tetragonal V5RuFe4 in No. 123 by r2SCAN (remark: doubtful) → minimum optical phonon frequency ω_min at the Γ point (imaginary modes negative) 78.68 cm⁻¹
InAlS2 in C2/m by PBEsol → minimum optical phonon frequency ω_min at the Γ point (imaginary modes negative) 44.79 cm⁻¹
tetragonal Ti3Mo2Al in No. 123 by EAM (force field) (remark: doubtful: it relaxed to a cell whose proportions differ from the given one's by over 8%) → minimum optical phonon frequency ω_min at the Γ point (imaginary modes negative) 107.8 cm⁻¹
trigonal Pd2AgSn2 in No. 164 by PBEsol → minimum optical phonon frequency ω_min at the Γ point (imaginary modes negative) 82.60 cm⁻¹
tetragonal BaAg2Al2 in No. 129 by PET-OMat-S (machine-learned potential) → minimum optical phonon frequency ω_min at the Γ point (imaginary modes negative) 44.12 cm⁻¹
orthorhombic NbCo5 in No. 65 by PBEsol → minimum optical phonon frequency ω_min at the Γ point (imaginary modes negative) 150.3 cm⁻¹
orthorhombic Hf3CuC in No. 63 by PBEsol → minimum optical phonon frequency ω_min at the Γ point (imaginary modes negative) 71.34 cm⁻¹
orthorhombic Sc6ZnAl5 in No. 65 by MACE-MPA-0 (machine-learned potential) → minimum optical phonon frequency ω_min at the Γ point (imaginary modes negative) 60.58 cm⁻¹
monoclinic Sc6BiSe3 in No. 11 by PET-OMat-S (machine-learned potential) → minimum optical phonon frequency ω_min at the Γ point (imaginary modes negative) 41.30 cm⁻¹
LaPtAs in I41md by PBEsol → minimum optical phonon frequency ω_min at the Γ point (imaginary modes negative) 40.12 cm⁻¹
trigonal ordered Hf0.25Ti0.75As0.5P0.5 in No. 156 by PBEsol → minimum optical phonon frequency ω_min at the Γ point (imaginary modes negative) 108.8 cm⁻¹
FrCuAs in C2/m by PET-MAD-S 1.6 (machine-learned potential) → minimum optical phonon frequency ω_min at the Γ point (imaginary modes negative) 33.31 cm⁻¹
tetragonal Sr2MgIn2 in No. 127 by PBEsol → minimum optical phonon frequency ω_min at the Γ point (imaginary modes negative) 41.35 cm⁻¹
tetragonal ordered Sr0.5Ca2.5Mg2 in No. 123 by PBEsol → minimum optical phonon frequency ω_min at the Γ point (imaginary modes negative) 46.47 cm⁻¹
hexagonal ordered W0.75Mo0.25C in No. 187 by PBEsol → minimum optical phonon frequency ω_min at the Γ point (imaginary modes negative) 122.2 cm⁻¹
rhombohedral CoPt2Ni2 in No. 160 by MACE-MPA-0 (machine-learned potential) → minimum optical phonon frequency ω_min at the Γ point (imaginary modes negative) 45.25 cm⁻¹
tetragonal LaRhGe in No. 109 by PET-OMAD-S (machine-learned potential) (remark: doubtful: it relaxed to a cell whose proportions differ from the given one's by over 8%) → minimum optical phonon frequency ω_min at the Γ point (imaginary modes negative) 41.17 cm⁻¹
tetragonal La4Zn2O in No. 139 by PBEsol → minimum optical phonon frequency ω_min at the Γ point (imaginary modes negative) 51.79 cm⁻¹
tetragonal FrNaH2 in No. 129 by PET-MAD-S 1.6 (machine-learned potential) → minimum optical phonon frequency ω_min at the Γ point (imaginary modes negative) -86.28 cm⁻¹
rhombohedral Zr6InC in No. 148 by PET-OMAD-S (machine-learned potential) → minimum optical phonon frequency ω_min at the Γ point (imaginary modes negative) 116.8 cm⁻¹
tetragonal Sc5PSe4 in No. 87 by PBEsol → minimum optical phonon frequency ω_min at the Γ point (imaginary modes negative) 89.82 cm⁻¹
trigonal Ga6SbAs5 in No. 157 by PBEsol → minimum optical phonon frequency ω_min at the Γ point (imaginary modes negative) 48.19 cm⁻¹
rhombohedral Cu2SnBr6 in No. 148 by PET-OMAD-S+D3(BJ) (machine-learned potential) → minimum optical phonon frequency ω_min at the Γ point (imaginary modes negative) 38.58 cm⁻¹
monoclinic In3P2As in No. 5 by PET-OMAD-S (machine-learned potential) → minimum optical phonon frequency ω_min at the Γ point (imaginary modes negative) 59.32 cm⁻¹
monoclinic LuSbI6 in No. 5 by rVV10 → minimum optical phonon frequency ω_min at the Γ point (imaginary modes negative) 35.50 cm⁻¹
orthorhombic ScHfZr2 in No. 62 by PBEsol → minimum optical phonon frequency ω_min at the Γ point (imaginary modes negative) 52.60 cm⁻¹
NaLiZnSe2 in C2/m by SevenNet-0 (machine-learned potential) → minimum optical phonon frequency ω_min at the Γ point (imaginary modes negative) 50.49 cm⁻¹
monoclinic Hf3PtS8 in No. 10 by MACE-MPA-0+D3(BJ) (machine-learned potential) → minimum optical phonon frequency ω_min at the Γ point (imaginary modes negative) 47.22 cm⁻¹
cubic CoPTe in No. 198 by PET-OMat-S (machine-learned potential) → minimum optical phonon frequency ω_min at the Γ point (imaginary modes negative) 108.2 cm⁻¹
monoclinic WIr3Co2 in No. 12 by SevenNet-l3i5 (machine-learned potential) → minimum optical phonon frequency ω_min at the Γ point (imaginary modes negative) 48.99 cm⁻¹
CrSeI in P21/m by rVV10 → minimum optical phonon frequency ω_min at the Γ point (imaginary modes negative) 80.21 cm⁻¹
rhombohedral IrCo2AgAl4 in No. 166 by PBEsol → minimum optical phonon frequency ω_min at the Γ point (imaginary modes negative) 84.67 cm⁻¹